CH4 adsorbed on α-cristobalite SiO2(101) with 4.9 Cl per nm², coverage 0.61 per nm², intact
functional: HSE06-D3//r2SCAN+rVV10
remark: not checked against measurements
adsorption energy E$_{ads}$ (negative = exothermic): -0.15 eV

Si$_{22}$C$_{22}$O$_{33}$H$_{66}$ supercell representing low-k OSG (SiCOH) with one terminal methyl per Si, reaction Si-CH3 + HBr → Si-Br + CH4 of one molecule with one Si-CH3 bond, at one 1.84 Å bond picked for a low transition state, with the attacked Si bonded to 3 O and 1 C, and the leaving C to 3 H and 1 Si at angles of 111°, 111° and 112° to the bond, at the transition state
functional: r2SCAN+rVV10
remark: the glass is a bond-switching model
QTAIM charge of the attacked Si center: 3.13 e
leaving C Bader charge: -0.28 e
AIM charge on the bromine atom from the reactant molecule: -0.69 e
AIM charge on the hydrogen atom being transferred: -0.07 e

a-InGaO (In:Ga = 1:1), O atom (bonded to 3 In and 1 Ga; to 2 In and 1 Ga without the defect; 2.85 Å from the defect) at an O vacancy holding two H (charge +2; as one H on metal and a hydroxyl; the missing O was bonded to 3 In and 1 Ga; nearest metals In at 2.0 Å, In at 2.2 Å, Ga at 2.4 Å, In at 2.8 Å and In at 3.8 Å)
functional: DFT-r2SCAN
remark: such values missed their lab check; a learned potential made the glass
C_Q (e²qQ/h) of ¹⁷O: 2.50 MHz
asymmetry parameter η of the electric field gradient tensor: 0.33

6-atom Mn nucleus on an Ir(111) substrate, lowest form found, unreacted with the surface
functional: DFT-PBEsol
remark: the same calculation in r2SCAN+rVV10 missed its lab check
E$_{b}$/n relative to isolated adatoms (positive = attractive): 0.16 eV
dissociation energy for loss of one atom as an isolated adatom: 0.28 eV
cluster binding energy per atom with respect to atoms in vacuum (> 0 if bound): 4.36 eV
reaction energy for dissociation into adsorbed fragments of 4 and 2 atoms: 0.55 eV
reaction energy for dissociation into adsorbed fragments of 3 and 3 atoms: 0.41 eV

gaseous CF3CH2CHF2, name: 1,1,1,3,3-pentafluoropropane
functional: G0W0@ωB97X-D3(BJ)//ωB97X-D3(BJ)
binding energy of occupied level 7, counted from the highest, with levels of like energy grouped: 16.6 eV
binding energy of occupied level 8, counted from the highest, with levels of like energy grouped: 17.3 eV
binding energy of occupied level 9, counted from the highest, with levels of like energy grouped: 18.0 eV
binding energy of occupied level 10, counted from the highest, with levels of like energy grouped: 19.1 eV
binding energy of occupied level 11, counted from the highest, with levels of like energy grouped: 19.5 eV

orthorhombic InNi$_{2}$Lu$_{2}$ (Cmmm, orthorhombic), averaged over orientations, single crystal with fully diffuse surfaces, with the a axis shorter than b
functional: RPBE + a Boltzmann size-effect model
remark: not checked against measurements; its bulk resistivity comes from a calculation that missed its lab check
square-wire resistivity at 295 K and 5 nm linewidth: 54.7 μΩ·cm
square-wire resistivity at 295 K and 10 nm linewidth: 36.4 μΩ·cm
square-wire resistivity at 295 K and 20 nm linewidth: 27.3 μΩ·cm
square-wire resistivity at 295 K and 50 nm linewidth: 22.1 μΩ·cm

TiN (Fm$\bar{3}$m, cubic), ordered alloy with V substituting for 1 of 8 Ti atoms, neutral Ti7VN8 cell of symmetry Fm-3m, in tension along [100], other stresses relaxed
functional: DFT-r2SCAN
volume change at 15% tensile strain: 10.2 %
volume change at 17.5% tensile strain: 11.9 %
volume change at 20% tensile strain: 13.6 %

amorphous ZrO$_{2}$ film on amorphous Al$_{2}$O$_{3}$, Zr atom (bonded to 7 O at 2.12 to 2.36 Å; 1.9 Å from the defect's centre; 2.6 Å into the amorphous ZrO2 from the interface) at an O vacancy (charge 0; 4.2 Å into the amorphous ZrO2 from the interface) in a stack
functional: PBEsol ΔSCF on HSE06 geometries
remark: atoms' shifts narrowly missed their lab check; one small model of the interface; includes a wider rearrangement of the stack
Zr 3d BE shift (reference: mean peak position inside the amorphous ZrO$_{2}$, defect absent): -0.91 eV
initial-state contribution to the Zr 3d core-level shift relative to the mean line position inside defect-free amorphous ZrO$_{2}$: -0.24 eV
final-state contribution to the Zr 3d core-level shift relative to the mean line inside defect-free amorphous ZrO$_{2}$: -0.67 eV

Mg3CdTe4 (P-43m), Ta on Mg's site, an ordered alloy
functional: DD-RSH-CAM
nearest-neighbour Ta–Te distance, charge state 0: 2.78 Å
off-centre displacement of the Ta atom at charge 0: 0.09 Å
nearest-neighbour Ta–Te distance, charge state -1: 2.78 Å
off-centre displacement of the Ta atom at charge -1: 0.32 Å

alpha-Al$_{2}$O$_{3}$ (R$\bar{3}$c, rhombohedral), defect pair of a Cl-for-O substitution and a Cl-for-O substitution, charge +1, spin 1/2, about C1 symmetry, nucleus: O with 4 Al at 1.84 to 1.97 Å, 2.63 Å from the atom with the most spin
functional: DD-PBE0 on HSE06 geometries
remark: this charge is never the stable one
¹⁷O Fermi contact term: -123 MHz
electron–nuclear dipolar coupling constant T for ¹⁷O (A∥ = A$_{iso}$ + 2T): -11.8 MHz
e²qQ/h for ¹⁷O: 2.09 MHz
spin-up minus spin-down electron count in the atom's Voronoi cell: 0.096 electrons

gaseous Al(C2H5)2(CH3S)
functional: ωB97X-D3(BJ)
dipole moment μ: 1.83 D

TiN(001)/a-SiO$_{2}$/TiN(001) MIM structure with 1.7 added oxygen atoms per nm², N atom (bonded to 5 Ti at 2.04 to 2.22 Å; 3.7 Å from the defect's centre; in the electrode's outer plane) at La on Si's site (2.9 Å into the amorphous SiO2 from the electrode's outer plane) in a stack
functional: r2SCAN ΔSCF
remark: atoms' shifts narrowly missed their lab check; one small model of the interface; atoms move off their sites
N 1s binding energy shift with respect to the same atom without the defect: -0.69 eV

Dy2O3 (Ia-3), interstitial Au
functional: DFT-HSE06
remark: a lower state may be missing; spin-orbit coupling matters here, and is left out; the carriers may be the host's own; less sure for a partly filled d or f shell; a charge may not be stable; the host's gap may be too narrow; this method missed its lab check
ε(4+/3+) − E$_{v}$: 0.10 eV
E$_{c}$ − ε(4+/3+): 5.36 eV

HCHO(a) → HCO(a) + H(a) on Ru(0001) precovered with 1.3 2,4-dimethylpentadienyl/nm², 1.59 nm² cell, dmpd: 2,4-dimethylpentadienyl
functional: r2SCAN+rVV10//rev-vdW-DF2
remark: not checked against measurements; an adsorbed state may be short-lived
ΔE$_{rxn}$ (species adsorbed separately): -0.38 eV

bare (0001) surface of θ-TaN ending in an Ta layer, ordered monolayer of the phosphonic acid C8H19O3P (R-PO(OH)2 → RPO3H* + ½ H2, R = octyl), 3.84 molecules per nm², 2 per cell
functional: r2SCAN+rVV10 on rev-vdW-DF2 geometries
remark: not checked against measurements; the uncoated surface has a lower, rebuilt form; a head's P has sunk onto the metal, so it's no plain phosphonate; a packing that reacted further is lower, so the layer may not last; a proton has passed between the heads, so the equation gives their average form
energy of reaction per attached molecule starting from the unfunctionalised substrate and the gas (negative if downhill): -4.00 eV

rutile TiO2 (P42/mnm), Au on Ti's site, charge +1
functional: DFT-r2SCAN
remark: such values missed their lab check
mean O 1s BE shift vs. defect-free bulk in the initial-state approximation (4 atoms 2.0 Å from the defect centre, lower-valued of 2 groups at this distance): 0.61 eV
oxygen 1s initial-state chemical shift in binding energy, referenced to the perfect lattice and averaged over the 2 atoms in the higher-valued of 2 distinct sets lying 2.0 Å from the centre of the defect: 0.67 eV
O 1s binding-energy shift from the defect-free crystal in the initial-state approximation (average of 4 atoms 3.5 Å from the defect center): -0.01 eV
O 1s binding-energy shift from the defect-free crystal in the initial-state approximation (average of 3 atoms 3.6 Å from the defect center): 0.00 eV
O 1s binding-energy shift from the defect-free crystal in the initial-state approximation (average of 2 atoms 4.1 Å from the defect center): -0.09 eV